Simulation summary

- cadmium sulfide (CdS) (#186), WZ, (0001)[1-100] shear loading, other σij = 0: HSE06 on r2SCAN geometries (remark: on a coarse k-mesh that may miss the band edges) band gap (at r2SCAN's highest stress) 1.73 eV
- zirconium oxide (ZrO2) (#137), tetragonal structure, uniaxial tension along [110], other stresses relaxed: DFT-r2SCAN (remark: on a k-mesh that may miss the band edges; past the first instability in r2SCAN) calculated band gap (at 50% tensile strain) 0.00 eV, calculated band gap (at 52.5% tensile strain) 0.00 eV, calculated band gap (at 55% tensile strain) 0.00 eV
- aluminum nitride (AlN) (#216), cleavage fracture on (100) planes, interlayer spacing 1.09 Å at the cut, N termination on one face and Al on the other: DFT-r2SCAN (remark: on a k-mesh that may miss the band edges) calculated band gap (at a rigid opening of 1.05 Å) 0.00 eV, calculated band gap (at a rigid opening of 1.4 Å) 0.00 eV, calculated band gap (at a rigid opening of 1.9 Å) 0.00 eV, calculated band gap (at a rigid opening of 2.6 Å) 0.00 eV, calculated band gap (at a rigid opening of 3.6 Å) 0.00 eV
- GeTe (#160), polar rhombohedral structure, in biaxial tension in (11-20), equal strains in the plane, free along its normal: HSE06 on r2SCAN geometries (remark: past the first instability in r2SCAN; on a coarse k-mesh that may miss the band edges) band gap (at r2SCAN's highest stress) 0.50 eV
- aluminum antimonide (AlSb) (#216), cleavage fracture on (110) planes, cleaved between atomic layers 2.18 Å apart, each surface terminated by both Al and Sb: DFT-r2SCAN (remark: on a k-mesh that may miss the band edges) calculated band gap (at a rigid opening of 0.15 Å) 1.50 eV, calculated band gap (at a rigid opening of 0.3 Å) 1.46 eV, calculated band gap (at a rigid opening of 0.45 Å) 1.41 eV, calculated band gap (at a rigid opening of 0.6 Å) 1.36 eV, calculated band gap (at a rigid opening of 0.7 Å) 1.32 eV, calculated band gap (at a rigid opening of 0.8 Å) 1.27 eV
- Si3N4 (#159), α-Si3N4-type, tension along [0001] under uniaxial stress: DFT-r2SCAN (remark: on a k-mesh that may miss the band edges) calculated band gap (at 0% tensile strain) 5.34 eV, calculated band gap (at 1% tensile strain) 5.45 eV, calculated band gap (at 2.5% tensile strain) 5.60 eV, calculated band gap (at 5% tensile strain) 5.43 eV, calculated band gap (at 7.5% tensile strain) 5.07 eV, calculated band gap (at 10% tensile strain) 4.61 eV
- SiO2 (#92), low-cristobalite structure, pulled along [001], all other stress components zero: DFT-r2SCAN (remark: on a k-mesh that may miss the band edges; past the first instability in r2SCAN) calculated band gap (at 5% tensile strain) 6.26 eV, calculated band gap (at 7.5% tensile strain) 6.20 eV, calculated band gap (at 10% tensile strain) 6.13 eV, calculated band gap (at 12.5% tensile strain) 5.96 eV, calculated band gap (at 15% tensile strain) 5.81 eV, calculated band gap (at 15.6% tensile strain) 5.78 eV
- InP (F-43m), ordered alloy with Sb on 1 of 8 P sites, neutral In8P7Sb cell of symmetry F-43m, in shear on (111) along [11-2], other stresses relaxed: HSE06 on r2SCAN geometries (remark: on a coarse k-mesh that may miss the band edges) band gap (from the highest filled to the lowest empty level, so zero if the guest adds carriers, at r2SCAN's highest stress) 0.00 eV
- gallium nitride (GaN) (#186), ordered alloy formed by replacing 1 out of every 4 Ga atoms with In, B4 (wurtzite) lattice, electrically neutral P3m1 cell of Ga3InN4, layered ordering with all-In (0001) planes, [-12-10] shear deformation on (10-10), all other stresses held at zero: HSE06 on r2SCAN geometries (remark: on a coarse k-mesh that may miss the band edges) band gap (from the highest filled to the lowest empty level, so zero if the guest adds carriers, at r2SCAN's highest stress) 1.55 eV
- tin oxide (SnO2) (#136), rutile structure, shear on the (110) plane in the [001] direction, remaining stresses relaxed to zero: HSE06 on r2SCAN geometries (remark: on a coarse k-mesh that may miss the band edges) band gap (at r2SCAN's highest stress) 2.11 eV